DFT results

1. Cl1 O1 Y1 in No. 129, S-on-Cl substitution, under -1.5% of biaxial strain in the (001) plane, 1 in 8: DFT (PBEsol) substitutional energy 2.87 eV
2. Bi1 Sb1 Se2 Te1 in No. 12, freestanding sheet, 1 layer: optB86b-vdW conduction band minimum below the vacuum level 4.82 eV
3. Pb5 S2 Se3 in No. 12: r2SCAN+rVV10 (remark: doubtful) electron effective mass m* 0.16 m_e
4. rock-salt ZrN in Fm-3m, (001) surface, 18.2 Å film: DFT (PBEsol) vacuum work function 2.34 eV; vs experiment: ZrN (Fm-3m): work function 3.9 eV
5. Li1 P5 in No. 33, Ge-on-P substitution (site 5 of 5), 1 in 20: PET-OMat-S (machine-learned potential) substitutional energy 0.91 eV
6. Ag3 Au1 Cu1 Ni3 Sn4 in No. 10: r2SCAN meta-GGA (remark: doubtful: it includes the strain energy of another functional's geometry) formation energy per atom 0.04 eV per atom
7. In1 Sb1 Te3, freestanding sheet: r2SCAN meta-GGA conduction band minimum below the vacuum level 5.03 eV
8. Ge1 N4 Si2 in No. 6: r2SCAN meta-GGA mean electronic dielectric constant ε∞ 4.290, orientationally averaged refractive index in the long-wavelength limit 2.071
9. C5 Ge1 Si5 Sn1 in No. 146, P-on-Si substitution (site 2 of 3), 1 in 10: DFT-LDA (remark: doubtful: it includes the strain energy of another functional's geometry) substitutional energy 1.10 eV
10. O2 Si1 in No. 9, (010) facet, 8.8 Å film: DFT (PBE) average nearest-neighbor distance ⟨dNN⟩ 1.581 angstrom, film thickness t from the outermost nuclear positions 7.623 angstrom, minimum nearest-neighbour distance 1.535 angstrom
11. Cd1 Hg1 S1 Se1 in No. 156, (11-20) facet, 8.5 Å film: r2SCAN meta-GGA surface energy σ 0.24 J/m2
12. As1 Ca3 O8 P1 in No. 160: DFT (PBE) (remark: doubtful) hole effective mass (harmonic mean over directions) 1.901 m_e
13. Bi1 Mo1 N3, C-on-N substitution (1-fold site) in a sheet, 16.7% C: DFT (PBE) (remark: doubtful) average DOS within approximately ±0.4 eV of the Fermi level 0.638 states/eV per atom
14. Ir1 Nb1 Si1 in No. 62, (001) facet, 7.3 Å film: PET-OMAD-S (machine-learned potential) surface energy σ 2.88 J/m2
15. Rb2CO3 in P63/mcm: MS2 (remark: doubtful: it includes the strain energy of another functional's geometry) formation energy per atom -1.69 eV per atom; vs experiment: Rb2CO3 (P21/c): formation enthalpy -1136 kJ/mol, or -1.9623 eV/atom (298 K)
16. Ba2 La1 O6 Ta1 in No. 12, (010) facet, 9.1 Å film: DFT (PBEsol) average nearest-neighbor distance ⟨dNN⟩ 2.141 angstrom, film thickness t from the outermost nuclear positions 8.487 angstrom, minimum nearest-neighbour distance 1.864 angstrom